According to G0W0@ωB97X-D3(BJ)//ωB97X-D3(BJ), gaseous Mo(PMe3)2 (name: bis(trimethylphosphine)molybdenum) (remark: not checked against measurements) has a vertical ionization energy from occupied level 7 (counted from the HOMO, degenerate levels as one) of 10.0 eV, a vertical ionization energy from occupied level 8 (counted from the HOMO, degenerate levels as one) of 10.5 eV, a vertical ionization energy from occupied level 9 (counted from the HOMO, degenerate levels as one) of 11.9 eV, a vertical ionization energy from occupied level 10 (counted from the HOMO, degenerate levels as one) of 13.7 eV, a vertical ionization energy from occupied level 11 (counted from the HOMO, degenerate levels as one) of 14.2 eV and a vertical ionization energy from occupied level 12 (counted from the HOMO, degenerate levels as one) of 14.9 eV.

According to G0W0@ωB97X-D3(BJ)//ωB97X-D3(BJ), gaseous Zr(OEt)4 (name: tetraethoxozirconium) (remark: not checked against measurements) has a vertical ionization energy from occupied level 7 (counted from the HOMO, degenerate levels as one) of 14.1 eV, a vertical ionization energy from occupied level 8 (counted from the HOMO, degenerate levels as one) of 15.4 eV, a vertical ionization energy from occupied level 9 (counted from the HOMO, degenerate levels as one) of 15.7 eV, a vertical ionization energy from occupied level 10 (counted from the HOMO, degenerate levels as one) of 15.7 eV, a vertical ionization energy from occupied level 11 (counted from the HOMO, degenerate levels as one) of 15.9 eV and a vertical ionization energy from occupied level 12 (counted from the HOMO, degenerate levels as one) of 20.0 eV.

According to G0W0@ωB97X-D3(BJ)//ωB97X-D3(BJ), gaseous Ge(NHMe)4 (name: tetrakis(methylamino)germane) has a vertical ionization energy from occupied level 7 (counted from the HOMO, degenerate levels as one) of 13.8 eV, a vertical ionization energy from occupied level 8 (counted from the HOMO, degenerate levels as one) of 14.1 eV, a vertical ionization energy from occupied level 9 (counted from the HOMO, degenerate levels as one) of 14.6 eV, a vertical ionization energy from occupied level 10 (counted from the HOMO, degenerate levels as one) of 15.0 eV, a vertical ionization energy from occupied level 11 (counted from the HOMO, degenerate levels as one) of 15.4 eV and a vertical ionization energy from occupied level 12 (counted from the HOMO, degenerate levels as one) of 16.2 eV.

At the G0W0@ωB97X-D3(BJ)//ωB97X-D3(BJ) level, gaseous Ge(NHMe)(NEtMe) (name: (ethylmethylamido)(methylamido)germanium) shows a vertical ionization energy from occupied level 7 (counted from the HOMO, degenerate levels as one) of 13.5 eV, a vertical ionization energy from occupied level 8 (counted from the HOMO, degenerate levels as one) of 13.9 eV, a vertical ionization energy from occupied level 9 (counted from the HOMO, degenerate levels as one) of 14.8 eV, a vertical ionization energy from occupied level 10 (counted from the HOMO, degenerate levels as one) of 14.8 eV, a vertical ionization energy from occupied level 11 (counted from the HOMO, degenerate levels as one) of 15.6 eV and a vertical ionization energy from occupied level 12 (counted from the HOMO, degenerate levels as one) of 16.5 eV.

At the G0W0@ωB97X-D3(BJ)//ωB97X-D3(BJ) level, gaseous Zr(OMe) (name: methoxozirconium) (remark: not checked against measurements) shows a vertical ionization energy from occupied level 7 (counted from the HOMO, degenerate levels as one) of 22.4 eV, a vertical ionization energy from occupied level 8 (counted from the HOMO, degenerate levels as one) of 30.4 eV, a vertical ionization energy from occupied level 9 (counted from the HOMO, degenerate levels as one) of 36.5 eV and a vertical ionization energy from occupied level 10 (counted from the HOMO, degenerate levels as one) of 37.8 eV.

According to G0W0@ωB97X-D3(BJ)//ωB97X-D3(BJ), gaseous TiOF2 (name: difluorooxotitanium) (remark: not checked against measurements) has a vertical ionization energy from occupied level 7 (counted from the HOMO, degenerate levels as one) of 28.1 eV and a vertical ionization energy from occupied level 8 (counted from the HOMO, degenerate levels as one) of 35.9 eV.

According to G0W0@ωB97X-D3(BJ)//ωB97X-D3(BJ), gaseous NbCl4(OtBu) (name: (tert-butoxo)tetrachloroniobium) (remark: not checked against measurements) has a vertical ionization energy from occupied level 7 (counted from the HOMO, degenerate levels as one) of 12.4 eV, a vertical ionization energy from occupied level 8 (counted from the HOMO, degenerate levels as one) of 13.0 eV, a vertical ionization energy from occupied level 9 (counted from the HOMO, degenerate levels as one) of 13.2 eV, a vertical ionization energy from occupied level 10 (counted from the HOMO, degenerate levels as one) of 13.7 eV, a vertical ionization energy from occupied level 11 (counted from the HOMO, degenerate levels as one) of 13.7 eV and a vertical ionization energy from occupied level 12 (counted from the HOMO, degenerate levels as one) of 13.8 eV.

According to G0W0@ωB97X-D3(BJ)//ωB97X-D3(BJ), gaseous BH(iPr)2 (name: diisopropylborane) has a vertical ionization energy from occupied level 7 (counted from the HOMO, degenerate levels as one) of 14.1 eV, a vertical ionization energy from occupied level 8 (counted from the HOMO, degenerate levels as one) of 14.9 eV, a vertical ionization energy from occupied level 9 (counted from the HOMO, degenerate levels as one) of 15.5 eV, a vertical ionization energy from occupied level 10 (counted from the HOMO, degenerate levels as one) of 16.8 eV, a vertical ionization energy from occupied level 11 (counted from the HOMO, degenerate levels as one) of 18.9 eV and a vertical ionization energy from occupied level 12 (counted from the HOMO, degenerate levels as one) of 19.9 eV.

At the G0W0@ωB97X-D3(BJ)//ωB97X-D3(BJ) level, gaseous ZrCl4(NH3) (name: amminetetrachlorozirconium) (remark: not checked against measurements) shows a vertical ionization energy from occupied level 7 (counted from the HOMO, degenerate levels as one) of 13.0 eV, a vertical ionization energy from occupied level 8 (counted from the HOMO, degenerate levels as one) of 13.3 eV, a vertical ionization energy from occupied level 9 (counted from the HOMO, degenerate levels as one) of 14.5 eV, a vertical ionization energy from occupied level 10 (counted from the HOMO, degenerate levels as one) of 18.6 eV, a vertical ionization energy from occupied level 11 (counted from the HOMO, degenerate levels as one) of 24.2 eV and a vertical ionization energy from occupied level 12 (counted from the HOMO, degenerate levels as one) of 24.5 eV.

According to G0W0@ωB97X-D3(BJ)//ωB97X-D3(BJ), gaseous Os(OH)2 (name: dihydroxoosmium) (remark: not checked against measurements; a ground state's spin is unsure) has a vertical ionization energy from occupied level 7 (counted from the HOMO, degenerate levels as one) of 12.5 eV, a vertical ionization energy from occupied level 8 (counted from the HOMO, degenerate levels as one) of 12.8 eV, a vertical ionization energy from occupied level 9 (counted from the HOMO, degenerate levels as one) of 13.6 eV, a vertical ionization energy from occupied level 10 (counted from the HOMO, degenerate levels as one) of 13.9 eV, a vertical ionization energy from occupied level 11 (counted from the HOMO, degenerate levels as one) of 14.7 eV and a vertical ionization energy from occupied level 12 (counted from the HOMO, degenerate levels as one) of 16.9 eV.

At the G0W0@ωB97X-D3(BJ)//ωB97X-D3(BJ) level, gaseous MoCl2I (name: dichloroiodomolybdenum) (remark: not checked against measurements) shows a vertical ionization energy from occupied level 7 (counted from the HOMO, degenerate levels as one) of 11.7 eV, a vertical ionization energy from occupied level 8 (counted from the HOMO, degenerate levels as one) of 12.2 eV, a vertical ionization energy from occupied level 9 (counted from the HOMO, degenerate levels as one) of 12.7 eV, a vertical ionization energy from occupied level 10 (counted from the HOMO, degenerate levels as one) of 12.8 eV, a vertical ionization energy from occupied level 11 (counted from the HOMO, degenerate levels as one) of 13.0 eV and a vertical ionization energy from occupied level 12 (counted from the HOMO, degenerate levels as one) of 13.3 eV.

According to G0W0@ωB97X-D3(BJ)//ωB97X-D3(BJ), gaseous Co(CO)2(NO)(NMe3) (name: dicarbonyl(nitrosyl)(trimethylamine)cobalt) (remark: not checked against measurements; spin-contaminated) has a vertical ionization energy from occupied level 7 (counted from the HOMO, degenerate levels as one) of 9.2 eV, a vertical ionization energy from occupied level 8 (counted from the HOMO, degenerate levels as one) of 10.8 eV, a vertical ionization energy from occupied level 9 (counted from the HOMO, degenerate levels as one) of 11.1 eV, a vertical ionization energy from occupied level 10 (counted from the HOMO, degenerate levels as one) of 13.7 eV, a vertical ionization energy from occupied level 11 (counted from the HOMO, degenerate levels as one) of 14.0 eV and a vertical ionization energy from occupied level 12 (counted from the HOMO, degenerate levels as one) of 14.1 eV.

At the G0W0@ωB97X-D3(BJ)//ωB97X-D3(BJ) level, gaseous SnMe3 (name: trimethyltin) (remark: not checked against measurements) shows a vertical ionization energy from occupied level 7 (counted from the HOMO, degenerate levels as one) of 14.9 eV, a vertical ionization energy from occupied level 8 (counted from the HOMO, degenerate levels as one) of 21.8 eV and a vertical ionization energy from occupied level 9 (counted from the HOMO, degenerate levels as one) of 22.3 eV.

According to G0W0@ωB97X-D3(BJ)//ωB97X-D3(BJ), gaseous Si(NH2)(OMe)3 (name: aminotrimethoxysilane) has a vertical ionization energy from occupied level 7 (counted from the HOMO, degenerate levels as one) of 14.6 eV, a vertical ionization energy from occupied level 8 (counted from the HOMO, degenerate levels as one) of 15.1 eV, a vertical ionization energy from occupied level 9 (counted from the HOMO, degenerate levels as one) of 15.1 eV, a vertical ionization energy from occupied level 10 (counted from the HOMO, degenerate levels as one) of 15.5 eV, a vertical ionization energy from occupied level 11 (counted from the HOMO, degenerate levels as one) of 15.7 eV and a vertical ionization energy from occupied level 12 (counted from the HOMO, degenerate levels as one) of 16.2 eV.

At the G0W0@ωB97X-D3(BJ)//ωB97X-D3(BJ) level, gaseous Co(CO)2(NO)(py) (name: dicarbonyl(nitrosyl)(pyridine)cobalt) (remark: not checked against measurements; spin-contaminated) shows a vertical ionization energy from occupied level 7 (counted from the HOMO, degenerate levels as one) of 11.3 eV, a vertical ionization energy from occupied level 8 (counted from the HOMO, degenerate levels as one) of 11.3 eV, a vertical ionization energy from occupied level 9 (counted from the HOMO, degenerate levels as one) of 11.7 eV, a vertical ionization energy from occupied level 10 (counted from the HOMO, degenerate levels as one) of 12.0 eV, a vertical ionization energy from occupied level 11 (counted from the HOMO, degenerate levels as one) of 13.8 eV and a vertical ionization energy from occupied level 12 (counted from the HOMO, degenerate levels as one) of 13.8 eV.

According to G0W0@ωB97X-D3(BJ)//ωB97X-D3(BJ), gaseous MoCl2 (name: molybdenum dichloride) (remark: not checked against measurements) has a vertical ionization energy from occupied level 7 (counted from the HOMO, degenerate levels as one) of 12.9 eV, a vertical ionization energy from occupied level 8 (counted from the HOMO, degenerate levels as one) of 13.3 eV, a vertical ionization energy from occupied level 9 (counted from the HOMO, degenerate levels as one) of 13.7 eV and a vertical ionization energy from occupied level 10 (counted from the HOMO, degenerate levels as one) of 24.4 eV.

According to G0W0@ωB97X-D3(BJ)//ωB97X-D3(BJ), gaseous Ru(CO)(tBu-dad) (name: carbonyl(1,4-di-tert-butyl-1,4-diazabutadiene)ruthenium) (remark: not checked against measurements; a ground state's spin is unsure) has a vertical ionization energy from occupied level 7 (counted from the HOMO, degenerate levels as one) of 11.5 eV, a vertical ionization energy from occupied level 8 (counted from the HOMO, degenerate levels as one) of 12.0 eV, a vertical ionization energy from occupied level 9 (counted from the HOMO, degenerate levels as one) of 12.2 eV, a vertical ionization energy from occupied level 10 (counted from the HOMO, degenerate levels as one) of 12.4 eV, a vertical ionization energy from occupied level 11 (counted from the HOMO, degenerate levels as one) of 12.5 eV and a vertical ionization energy from occupied level 12 (counted from the HOMO, degenerate levels as one) of 13.2 eV.

According to G0W0@ωB97X-D3(BJ)//ωB97X-D3(BJ), gaseous Mo(cod)(CO) (name: carbonyl(1,5-cyclooctadiene)molybdenum) (remark: not checked against measurements) has a vertical ionization energy from occupied level 7 (counted from the HOMO, degenerate levels as one) of 12.0 eV, a vertical ionization energy from occupied level 8 (counted from the HOMO, degenerate levels as one) of 12.6 eV, a vertical ionization energy from occupied level 9 (counted from the HOMO, degenerate levels as one) of 13.1 eV, a vertical ionization energy from occupied level 10 (counted from the HOMO, degenerate levels as one) of 13.5 eV, a vertical ionization energy from occupied level 11 (counted from the HOMO, degenerate levels as one) of 13.7 eV and a vertical ionization energy from occupied level 12 (counted from the HOMO, degenerate levels as one) of 14.0 eV.

According to G0W0@ωB97X-D3(BJ)//ωB97X-D3(BJ), gaseous RuCl2(CO)3 (name: tricarbonyldichlororuthenium) (remark: not checked against measurements) has a vertical ionization energy from occupied level 7 (counted from the HOMO, degenerate levels as one) of 12.3 eV, a vertical ionization energy from occupied level 8 (counted from the HOMO, degenerate levels as one) of 12.6 eV, a vertical ionization energy from occupied level 9 (counted from the HOMO, degenerate levels as one) of 17.2 eV, a vertical ionization energy from occupied level 10 (counted from the HOMO, degenerate levels as one) of 17.7 eV, a vertical ionization energy from occupied level 11 (counted from the HOMO, degenerate levels as one) of 20.4 eV and a vertical ionization energy from occupied level 12 (counted from the HOMO, degenerate levels as one) of 23.7 eV.

At the G0W0@ωB97X-D3(BJ)//ωB97X-D3(BJ) level, gaseous RuFCl2 (name: dichlorofluororuthenium) (remark: not checked against measurements) shows a vertical ionization energy from occupied level 7 (counted from the HOMO, degenerate levels as one) of 12.1 eV, a vertical ionization energy from occupied level 8 (counted from the HOMO, degenerate levels as one) of 12.5 eV, a vertical ionization energy from occupied level 9 (counted from the HOMO, degenerate levels as one) of 12.9 eV, a vertical ionization energy from occupied level 10 (counted from the HOMO, degenerate levels as one) of 12.9 eV, a vertical ionization energy from occupied level 11 (counted from the HOMO, degenerate levels as one) of 13.4 eV and a vertical ionization energy from occupied level 12 (counted from the HOMO, degenerate levels as one) of 13.5 eV.

According to G0W0@ωB97X-D3(BJ)//ωB97X-D3(BJ), gaseous SiF2(NiPr2) (name: (diisopropylamido)difluorosilicon) (remark: not checked against measurements) has a vertical ionization energy from occupied level 7 (counted from the HOMO, degenerate levels as one) of 13.8 eV, a vertical ionization energy from occupied level 8 (counted from the HOMO, degenerate levels as one) of 13.9 eV, a vertical ionization energy from occupied level 9 (counted from the HOMO, degenerate levels as one) of 14.5 eV, a vertical ionization energy from occupied level 10 (counted from the HOMO, degenerate levels as one) of 14.5 eV, a vertical ionization energy from occupied level 11 (counted from the HOMO, degenerate levels as one) of 14.9 eV and a vertical ionization energy from occupied level 12 (counted from the HOMO, degenerate levels as one) of 15.1 eV.

According to G0W0@ωB97X-D3(BJ)//ωB97X-D3(BJ), gaseous BCl2 (name: boron dichloride) (remark: not checked against measurements) has a vertical ionization energy from occupied level 7 (counted from the HOMO, degenerate levels as one) of 15.2 eV, a vertical ionization energy from occupied level 8 (counted from the HOMO, degenerate levels as one) of 15.5 eV, a vertical ionization energy from occupied level 9 (counted from the HOMO, degenerate levels as one) of 17.2 eV, a vertical ionization energy from occupied level 10 (counted from the HOMO, degenerate levels as one) of 17.7 eV, a vertical ionization energy from occupied level 11 (counted from the HOMO, degenerate levels as one) of 26.1 eV and a vertical ionization energy from occupied level 12 (counted from the HOMO, degenerate levels as one) of 27.0 eV.

According to G0W0@ωB97X-D3(BJ)//ωB97X-D3(BJ), gaseous Hf(OMe)4(AsH3) (name: (arsine)tetramethoxohafnium) (remark: not checked against measurements) has a vertical ionization energy from occupied level 7 (counted from the HOMO, degenerate levels as one) of 14.8 eV, a vertical ionization energy from occupied level 8 (counted from the HOMO, degenerate levels as one) of 14.8 eV, a vertical ionization energy from occupied level 9 (counted from the HOMO, degenerate levels as one) of 14.9 eV, a vertical ionization energy from occupied level 10 (counted from the HOMO, degenerate levels as one) of 15.1 eV, a vertical ionization energy from occupied level 11 (counted from the HOMO, degenerate levels as one) of 15.2 eV and a vertical ionization energy from occupied level 12 (counted from the HOMO, degenerate levels as one) of 15.4 eV.

According to G0W0@ωB97X-D3(BJ)//ωB97X-D3(BJ), gaseous AsH(NH2) (name: amidohydridoarsenic) (remark: not checked against measurements) has a vertical ionization energy from occupied level 7 (counted from the HOMO, degenerate levels as one) of 17.2 eV, a vertical ionization energy from occupied level 8 (counted from the HOMO, degenerate levels as one) of 19.1 eV, a vertical ionization energy from occupied level 9 (counted from the HOMO, degenerate levels as one) of 19.9 eV and a vertical ionization energy from occupied level 10 (counted from the HOMO, degenerate levels as one) of 27.2 eV.

According to G0W0@ωB97X-D3(BJ)//ωB97X-D3(BJ), gaseous NiO (name: nickel monoxide) (remark: not checked against measurements) has a vertical ionization energy from occupied level 7 (counted from the HOMO, degenerate levels as one) of 12.2 eV, a vertical ionization energy from occupied level 8 (counted from the HOMO, degenerate levels as one) of 13.1 eV, a vertical ionization energy from occupied level 9 (counted from the HOMO, degenerate levels as one) of 13.3 eV, a vertical ionization energy from occupied level 10 (counted from the HOMO, degenerate levels as one) of 26.0 eV and a vertical ionization energy from occupied level 11 (counted from the HOMO, degenerate levels as one) of 27.9 eV.

According to G0W0@ωB97X-D3(BJ)//ωB97X-D3(BJ), gaseous PtMe2(PMe3) (name: dimethyl(trimethylphosphine)platinum) (remark: not checked against measurements) has a vertical ionization energy from occupied level 7 (counted from the HOMO, degenerate levels as one) of 12.3 eV, a vertical ionization energy from occupied level 8 (counted from the HOMO, degenerate levels as one) of 12.6 eV, a vertical ionization energy from occupied level 9 (counted from the HOMO, degenerate levels as one) of 13.7 eV, a vertical ionization energy from occupied level 10 (counted from the HOMO, degenerate levels as one) of 14.1 eV, a vertical ionization energy from occupied level 11 (counted from the HOMO, degenerate levels as one) of 14.6 eV and a vertical ionization energy from occupied level 12 (counted from the HOMO, degenerate levels as one) of 15.3 eV.

At the G0W0@ωB97X-D3(BJ)//ωB97X-D3(BJ) level, gaseous TiClBr2 (name: dibromochlorotitanium) (remark: not checked against measurements) shows a vertical ionization energy from occupied level 7 (counted from the HOMO, degenerate levels as one) of 12.5 eV, a vertical ionization energy from occupied level 8 (counted from the HOMO, degenerate levels as one) of 12.6 eV, a vertical ionization energy from occupied level 9 (counted from the HOMO, degenerate levels as one) of 12.6 eV, a vertical ionization energy from occupied level 10 (counted from the HOMO, degenerate levels as one) of 12.7 eV, a vertical ionization energy from occupied level 11 (counted from the HOMO, degenerate levels as one) of 13.6 eV and a vertical ionization energy from occupied level 12 (counted from the HOMO, degenerate levels as one) of 13.6 eV.